Simulation summary

- SnPbS₂ [R3̄m]: MACE-MPA-0 (machine-learned potential) ΔEf -0.47 eV/atom
- Al₃CoTi₂ [Pmm2]: r2SCAN+rVV10 (remark: doubtful: it includes the strain energy of another functional's geometry) ΔEf -0.38 eV/atom
- Y2GeI2 [R-3m]: DFT-LDA (remark: doubtful: it includes the strain energy of another functional's geometry) ΔEf -1.49 eV/atom
- TiSb₂ (titanium diantimonide) [I4/mcm]: MACE-MPA-0 (machine-learned potential) ΔEf -0.40 eV/atom
- GaAlAu [F4̄3m]: PBEsol+D3(BJ) (remark: doubtful: it includes the strain energy of another functional's geometry) ΔEf -0.33 eV/atom
- Be3La2As3P [Amm2]: GGA-PBEsol (remark: doubtful: it includes the strain energy of another functional's geometry) ΔEf -0.51 eV/atom
- Fe3CoB4 [Pm]: r²SCAN (remark: doubtful: it includes the strain energy of another functional's geometry) ΔEf -0.23 eV/atom
- AlTaTiC [P6₃mc]: PET-MAD-S 1.6 (machine-learned potential) ΔEf -0.75 eV/atom
- TiGeSi [C2/c]: PET-OMat-S (machine-learned potential) ΔEf -0.47 eV/atom
- In3Ga3SeS2Te3, sheet: GGA-PBE (remark: doubtful: it includes the strain energy of another functional's geometry) ΔEf -0.35 eV/atom
- Zr₄Sr₃BaO₁₂ [Pm]: GGA-PBE ΔEf -3.30 eV/atom
- InAl₅P₆ [Cm]: GGA-PBE (remark: doubtful: it includes the strain energy of another functional's geometry) ΔEf -0.56 eV/atom
- Al₂Ga₃As₅ [R3m]: PET-OMat-S (machine-learned potential) ΔEf -0.39 eV/atom
- Cd₂Pb₅SnSe₂Te₆ [Fmmm]: GGA-PBEsol ΔEf -0.35 eV/atom
- BiSbTe₃ [P2₁/m]: DFT-LDA (remark: doubtful: it includes the strain energy of another functional's geometry) ΔEf -0.14 eV/atom
- B6N3Sb2P [P31m]: PBE+rVV10L (remark: doubtful: it includes the strain energy of another functional's geometry) ΔEf 0.46 eV/atom